Calculated properties

| Formula | Space group | Functional | Result |
|---|---|---|---|
| Sr2MgZn7 | #115 | r²SCAN | volume-normalised absorption cross-section of a small spherical particle in water over 400–700 nm 26 μm²/μm³; volume-normalised absorption cross-section of a small spherical particle in water over 700–1350 nm 3.7 μm²/μm³ |
| CaPu2Br6 | #12 | r2SCAN+rVV10 | Pu 6d electron count per atom (filled states) 1.2; barycentre of the filled part of the Pu 6d band referenced to the valence band edge E_v -5.62 eV; Pu 5f electron count per atom (filled states) 5.9; barycentre of the filled part of the Pu 5f band referenced to the valence band edge E_v -0.49 eV; Br 4p electron count per atom (filled states) 5.4; barycentre of the filled part of the Br 4p band referenced to the valence band edge E_v -5.41 eV |
| Y2ScRhGa3Ge2 | #38 | r²SCAN | Y 4d electron count per atom (filled states) 2.2; mean energy of the filled yttrium 4d states measured from the Fermi level -2.96 eV; Sc 3d electron count per atom (filled states) 1.8; mean energy of the filled scandium 3d states measured from the Fermi level -2.28 eV; Rh 4d electron count per atom (filled states) 8.3; mean energy of the filled rhodium 4d states measured from the Fermi level -3.10 eV |
| Pt3Bi2Te2 | C2/m | r²SCAN | volume-normalised absorption cross-section of a small spherical particle in water over 400–700 nm 17 μm²/μm³; volume-normalised absorption cross-section of a small spherical particle in water over 700–1350 nm 4.0 μm²/μm³ |